Calculations on Sc5Te2 in #63 with r2SCAN yield a Bader partial charge averaged over Sc sites of 0.83 e and a Bader partial charge averaged over Te sites of -1.95 e. With r2SCAN, we obtain for Y4Co3In16 in #123 a Bader partial charge averaged over Y sites of 1.50 e, a Bader partial charge averaged over Co sites of -0.48 e and a Bader partial charge averaged over In sites of -0.28 e. With r²SCAN+rVV10, we obtain for Tl2InSe3 in #15 a Bader partial charge averaged over Tl sites of 0.59 e, a Bader partial charge averaged over In sites of 1.14 e and a Bader partial charge averaged over Se sites of -0.77 e. Calculations on Ba4IrPt in #15 with r²SCAN+rVV10 yield a Bader partial charge averaged over Ba sites of 0.89 e, a Bader partial charge averaged over Ir sites of -1.92 e and a Bader partial charge averaged over Pt sites of -1.66 e.